Formula & Space group & Functional & Result \\
\hline
Au1 In2 Y3 & P4/mmm & r²SCAN & shear modulus 31.8 GPa; Young's modulus 82.9 GPa; Poisson ratio 0.30; density 7.55 g/cm³; hydrostatic bulk modulus 70.0 GPa; universal anisotropy index 0.96 \\
Ca2 Cs3 H7 & Cmmm & r²SCAN+rVV10 shifted to the HSE06 gap & onset of direct absorption at 1 per μm 3.90 eV; computed onset above band gap 0.12 eV; onset of direct absorption at 10 per μm 4.71 eV; direct absorption at 589 nm 0.00 per μm; efficiency of an ideal solar cell 0.5 μm thick by direct absorption 0.1 % \\
Ba1 Mo1 O6 Pd1 & P312 & r²SCAN & electron density of states mass 7.7 m_e; effective density of conduction states at 300 K 5.4e+20 per cm³; distance to the next conduction band 0.34 eV; hole mass 1.6 m_e; hole density of states mass 2.6 m_e; effective density of valence states at 300 K 1e+20 per cm³ \\
Ge2ClF4 & P1 & HSE & computed least direct gap 5.15 eV; computed band gap with spin-orbit coupling 5.04 eV \\
Ga1 Ni14 W1 & P4/mmm & r²SCAN & field gradient Vzz (W) -5.25 ×10²¹ V/m²; field gradient's asymmetry (W) 0.00; field gradient Vzz (Ga) -0.60 ×10²¹ V/m²; field gradient's asymmetry (Ga) 0.00; quadrupole coupling size (Ga) 2.48 MHz; highest NQR line (Ga) 1.24 MHz \\
Ba4Ag2O & P21/m & r²SCAN & volume 39.8 Å³ per atom \\
Au1 Pa1 Rb1 Se3 & Cmcm & r²SCAN+rVV10 & field gradient Vzz (Rb) 1.54 ×10²¹ V/m²; field gradient's asymmetry (Rb) 0.81; quadrupole coupling size (Rb) 4.96 MHz; highest NQR line (Rb) 2.73 MHz \\
Ag1 Ga1 Sc4 Zn2 & R$\bar{3}$m & r²SCAN & interband ε2 (0.5 eV) 28; interband ε2 (0.75 eV) 11; interband ε2 (1 eV) 12; interband ε2 (1.25 eV) 16; interband ε2 (1.5 eV) 17; interband ε2 (2 eV) 16 \\
Ba1 O2 P1 U1 & Cmcm & r²SCAN & net moment 0.00 μB per atom \\
Au2 In5 Zr4 & P2/m & r²SCAN & energy of formation -0.47 eV per atom \\
F6 Sr1 Ta1 & R$\bar{3}$m & r²SCAN & electrons per atom (filled shells, Ta 5d) 2.4; band centre from the valence band top (filled shells, Ta 5d) -6.15 eV; electrons per atom (filled shells, F 2p) 5.6; band centre from the valence band top (filled shells, F 2p) -7.33 eV \\
At2 Ca1 H1 & P$\bar{1}$ & r²SCAN shifted to the HSE06 gap + spin-orbit coupling & refractive index at long wavelengths 2.03; electronic permittivity 4.12; refractive index at 589 nm 2.12; birefringence at long wavelengths 0.055; birefringence at 589 nm 0.070; Abbe number 15 \\